| Compound | Symmetry | Method | Remark | Energy of mixing from HfW2O8 and HfMo2O8 in the P-3m1 structure [meV/atom] |
|---|---|---|---|---|
| WMoHfO₈ | No. 156 | PBEsol | doubtful: it includes the strain energy of another functional's geometry | 0.026 |